DFT results

HfV4C3 (space group P63/mmc), at 2.5 GPa by PBEsol → density of states within about 0.4 eV of the Fermi energy 0.675 states/eV per atom
Fe4MnTa (space group #187) by r2SCAN → density of states within about 0.4 eV of the Fermi energy 0.509 states/eV per atom, DOS spin polarization near E_F 6.94 %, maximum spin magnetic moment on a single atom 3.443 μ_B